r²SCAN run on VSn₂ in I4/mcm, #140 finished: first-neighbor distance r(V–V) = 2.74 Å, shortest V–Sn bond length = 2.88 Å